Calculated properties

the study of a defect in HSE06 (with r²SCAN's lattice and size correction) gives Sb replacing Hf in magnesium hafnate (R-3, rhombohedral) a Sb donor level below the conduction band minimum (HSE06) of 2.54 eV, an EA − E_VBM of the defect (HSE06) of 4.27 eV and a depth of the deepest CTL from the closest band edge (HSE06 hybrid functional) of 2.54 eV. r²SCAN+rVV10 predicts that a (111) slab of Cu3Be2Ga3Te8 (P-4, tetragonal) (remark: may be polar) has a γ_surf of 0.63 J m-2. r²SCAN+rVV10 gives wurtzite mercury telluride a net magnetic moment μ of 0.00 μB per atom. hybrid DFT (HSE06) predicts that BiCu2BS4 (I-4, tetragonal) has a volume per atom of 19.1 Å³/atom. DFT (r2SCAN) predicts that BeGa2GeAs4 (I-42m, tetragonal) has a net magnetic moment μ of 0.00 μB per atom. the study of doping limits (r²SCAN, against HSE06's band edges) predicts that strontium indium sulfide (Cccm, orthorhombic) has a p-type Fermi level limit above Ev of 0.75 eV. hybrid DFT (HSE06) predicts that RbKCuTaSe4 (F222) has a calculated minimum vertical gap between the valence and conduction bands of 3.01 eV. DFT (r2SCAN) gives Ni5InS2 (I4/mmm) a density ρ of 6.59 g/cm³, a formation energy with respect to competing phases of 53 meV per atom, a cohesion energy of 4.24 eV per atom and a total DOS at the Fermi energy of 0.51 per eV per atom. r²SCAN+rVV10 gives Ag2BeSiTe4 (I-4, tetragonal) a shear modulus G of 20 GPa and an elastic modulus of 52 GPa. DFT (r2SCAN) gives a (10-12) slab of Lu2Mg3Pb3 (P6_3/mcm, hexagonal) a γ_surf of 0.67 J m-2. r²SCAN+rVV10 predicts that Ba4GeTe2 (I-42d) has an E_form of -1.48 eV per atom. hybrid DFT (HSE06) gives Be3SeS2 (Cmc2_1, orthorhombic) a net magnetic moment μ of 0.00 μB per atom. DFT (r2SCAN) predicts that TaNi13Pd2Al4 (P42/m) has a shear modulus G of 95 GPa and an elastic modulus of 248 GPa. DFT (r2SCAN) gives Ta13VB4C12 (P-3m1, trigonal) a density ρ of 13.56 g/cm³, a formation energy with respect to competing phases of 19 meV per atom, a cohesion energy of 8.16 eV per atom and a total DOS at the Fermi energy of 0.33 per eV per atom. r²SCAN+U gives K3BaMn2Al2O8 (P-4, tetragonal) a volume per atom of 15.1 Å³/atom. DFT (r2SCAN) predicts that a (01-12) slab of Sr3Rh2O9 (R-3c, rhombohedral) (remark: may be polar) has a γ_surf of 0.98 J m-2.